O-covered Co(0001) surface (atomic O adlayer), 0.85 nm² cell
functional: harmonic free energies on optB88-vdW//rev-vdW-DF2
remark: not checked against measurements; rough, and ignores reactions
equilibrium adlayer density at 200 °C in 10 Pa O<sub>2</sub>: 16.5 per nm²
equilibrium adlayer density at 300 °C in 10 Pa O<sub>2</sub>: 15.3 per nm²
equilibrium adlayer density at 400 °C in 10 Pa O<sub>2</sub>: 14.1 per nm²

amorphous InGaZnO4 of low density (5.53 g/cm³), Ga atom (bonded to 4 O at 1.82 to 1.93 Å), defect-free, quenched sample 1
functional: LAK on r²SCAN geometries
remark: such values missed their lab check; a learned potential made the glass
⁷¹Ga quadrupole coupling C_Q (eQV_zz/h): 18.4 MHz

AlMe2Cl adsorbed on α-quartz SiO2(0001) with 9.7 F per nm², coverage 0.70 per nm², reacted: split into AlCH3FCl (with F from the surface, on F) and CH3 (on Si), 1 Al-C bond opened
functional: HSE06-D3//r²SCAN+rVV10
remark: not checked against measurements; counts from the monomer, though the vapour can be largely dimers; other products may be lower
reactive adsorption energy from the gas (negative if exothermic): -1.31 eV

Si(111) with one H bonded to every outermost Si atom, etch step (*Si)GeI3 + H(g) → *Si• + GeHI3(g) (H• breaking the last Ge-Si back bond, from the Ge side), 1.15 nm² cell
functional: HSE06-D3(BJ)//r²SCAN+rVV10 with a ωB97M-V cluster correction
remark: not checked against measurements
E<sub>ads</sub> before reaction (negative = bound): 0.05 eV
overall reaction energy, separated reactants to separated products: -0.24 eV

2H-WSe<sub>2</sub>, Nb-N pair (Nb<sub>W</sub>–N<sub>Se</sub>), 2H polytype, at the measured lattice, charge 0, Cs symmetry, local vibrational mode: the highest of 3
functional: DFT-r2SCAN
harmonic vibrational frequency: 610 cm^-1
harmonic LVM frequency (defect nitrogen as ¹⁵N instead of ¹⁴N): 591 cm^-1

near-surface diffusion of atomic N into the W(110) slab, 1.8 N atoms/nm², from its most stable site on the surface to that up to 2.15 Å deep
functional: rev-vdW-DF2
overall activation energy (no ZPE): 2.61 eV
zero-point vibrational energy (ZPVE) correction to the barrier height: 0 eV
attempt frequency ν<sub>0</sub> (T = 300 °C): 5e+12 s⁻¹

chlorinated (-111) face of monoclinic-phase HfO<sub>2</sub> with 2.3 singly coordinated and 6.9 bridging Cl ligands per nm², reaction Cl* + SiMe3(NMe2) → NMe2* + SiMe3Cl (SiMe3(NMe2) = (dimethylamino)trimethylsilane), 1.31 nm² cell, gas at 10 Pa
functional: transition-state theory on rev-vdW-DF2//r²SCAN+rVV10
remark: this method missed its lab check on sticking probabilities; includes the strain of a crowded layer
log10 of net reaction events per site per second at 150 °C, disregarding competing reactions: -32.3
log10 of net reaction events per site per second at 250 °C, disregarding competing reactions: -26.8
log10 of net reaction events per site per second at 350 °C, disregarding competing reactions: -23.0
log10 of net reaction events per site per second at 450 °C, disregarding competing reactions: -20.3

Ru in #194, interstitial Br (Br<sub>i</sub>) diffusion
functional: PBEsol on rescaled r²SCAN geometries
remark: not checked against measurements; the small cell strains the interstitial, raising its energy; the small cell strains the saddle, raising its energy
diffusion barrier in the (001) plane without zero-point correction: 0.60 eV
energy barrier to diffusion parallel to the (001) plane with zero-point vibrational energy from r2SCAN: 0.59 eV

bcc Mo, vacancy-mediated Au diffusion on the Mo sublattice, path: the lowest for long-range travel
functional: DFT-r2SCAN
E<sub>mig</sub>: 1.50 eV

As dangling bond with one As, one Ga and one In back-bond near the Al<sub>2</sub>O<sub>3</sub>/As-terminated In<sub>0.5</sub>Ga<sub>0.5</sub>As(001) interface, 1.4 Å into the In0.5Ga0.5As from interface 2, the lower As-terminated (001) face of In0.5Ga0.5As against Al2O3, total charge 0, reaction: among the atoms of As• + H2O, a step that breaks O-H and forms As-H
functional: LC-ωPBE
remark: one path at one site in one model; the reactants have a lower arrangement; not checked against measurements
reaction energy ΔE<sub>r</sub> (E<sub>FS</sub> − E<sub>IS</sub>): -0.19 eV

acid dissociation [WO<sub>2</sub>Cl<sub>2</sub>(OH)(H<sub>2</sub>O)]⁻ ⇌ [WO<sub>2</sub>Cl<sub>2</sub>(OH)<sub>2</sub>]²⁻ + H⁺ in aqueous solution
functional: r²SCAN-D4/SMD//B3LYP-D4 with 12 explicit outer waters
remark: the same calculation in ωB97M-V/SMD missed its lab check; the method's mean absolute error on like measurements is 2.6 log units
pKa value at 25 °C: -0.4

180° wall with an (010) wall plane in the polar o-phase (Pca2_1) of Hf<sub>0.5</sub>Zr<sub>0.5</sub>O<sub>2</sub>, with the tetragonal pattern kept and the polar layers in register, cations ordered in planes that alternate along b
functional: r²SCAN+rVV10
remark: not checked against measurements
σ<sub>DW</sub>: 368.5 mJ/m²
domain-wall migration barrier for a one-step shift of the whole wall, with O staying in its cation tetrahedron: 49.9 mJ/m²
threshold electric field for barrierless motion of the entire domain wall at 0 K (O stays in its cation tetrahedron): 1.8 MV/cm
ΔP across the wall (O staying in its cation tetrahedron): 108.1 μC/cm2
excess length normal to the domain wall: 9 pm